DFT results

DD-PBE0 on HSE06 geometries predicts that a Co-on-Ti substitution ($\mathrm{Co_{Ti}}$) in anatase TiO$_{2}$ (charge 0, spin 1/2, about C2v symmetry, nucleus: Ti with 6 O at 1.94 to 1.96 Å, 3.74 Å from the atom with the most spin, mean of 2 alike) (remark: not checked against measurements; a lower, rearranged state exists) has an e²qQ/h of ⁴⁷Ti of 10.5 MHz.